Simulation summary

crystal	system	method	remark	result
gaseous In(CF3)	name: (trifluoromethyl)indium	ωB97M-V//ωB97X-D3(BJ)	-	ground-state 2S + 1 value 1
gaseous RhF2⁺	cation of: rhodium difluoride	ωB97M-V//ωB97X-D3(BJ)	-	ground-state 2S + 1 value 3
gaseous MoCl5(SMe2)⁻	anion of: pentachloro(dimethyl sulfide)molybdenum	ωB97M-V//ωB97X-D3(BJ)	-	ground-state 2S + 1 value 3
gaseous V(NMe2)3⁻	anion of: tris(dimethylamido)vanadium	ωB97M-V//ωB97X-D3(BJ)	-	ground-state 2S + 1 value 4
gaseous WO(OMe)⁻	anion of: methoxooxotungsten	ωB97M-V//ωB97X-D3(BJ)	a ground state's spin is unsure	ground-state 2S + 1 value 3
gaseous Ru(hfac)2(CO)2	hfac: hexafluoroacetylacetonato	ωB97M-V//PBE0-D3(BJ)	-	spin multiplicity of the lowest-energy spin state 1
gaseous Re(OH)4	name: tetrahydroxorhenium	ωB97M-V//ωB97X-D3(BJ)	-	ground-state 2S + 1 value 2
gaseous Ru(allyl)I(CO)3	name: (allyl)tricarbonyliodoruthenium	ωB97M-V//ωB97X-D3(BJ)	-	ground-state 2S + 1 value 1